1. GaN, iridium atom occupying a gallium lattice site, charge +1, spin 1/2, about Cs symmetry, nucleus: Ga with 4 N at 1.93 to 1.94 Å, 3.26 Å from the atom with the most spin, mean of 2 alike: DD-PBE0 on HSE06 geometries (remark: the isotropic part lacks core polarization) gallium-69 contact hyperfine constant 25.2 MHz, axial hyperfine coupling constant b of ⁶⁹Ga (with A∥ = a + 2b) 3.77 MHz
2. beta-Ga2O3 (C2/m), Au on Ga's site, charge +1, spin 1/2, on the Ga site with 6 O at a mean 2.00 Å, about C1 symmetry, nucleus: Ga with 6 O at 1.91 to 2.19 Å, 3.17 Å from the atom with the most spin: PBEsol on HSE06 geometries (remark: the isotropic part lacks core polarization) gallium-69 contact hyperfine constant -20.7 MHz, axial hyperfine coupling constant b of ⁶⁹Ga (with A∥ = a + 2b) 0.34 MHz